Computed values

[DFT (r2SCAN)] substitutional tin (Sn_Ga) with additional hydrogen near the a-Al2O3/a-InGaZnO4 heterointerface, 2.5 Å into the amorphous InGaZnO4 from interface 2 (remark: one site in one model; this method missed its lab check): relaxed O-H bond length, charge +2 = 0.970 Å, harmonic O–H stretching wavenumber in charge state +2 = 3666 1/cm, anharmonic O-H stretch LVM frequency, charge state +2 = 3474 1/cm, harmonic O–D stretching frequency, charge state +2 = 2669 1/cm, anharmonic O–D stretching-mode wavenumber (q = +2) = 2566 1/cm
[r²SCAN+rVV10] O dangling bond (backed by one Si) with added H near the interface of amorphous SiO2 on monolayer MoS2, 1.1 Å into the amorphous SiO2 from interface 1 (remark: one site in one model; this method missed its lab check): relaxed O-H bond length, charge 0 = 0.973 Å, harmonic O–H stretching wavenumber in charge state 0 = 3597 1/cm, anharmonic O-H stretch LVM frequency, charge state 0 = 3370 1/cm, harmonic O–D stretching frequency, charge state 0 = 2619 1/cm, anharmonic O–D stretching-mode wavenumber (q = 0) = 2499 1/cm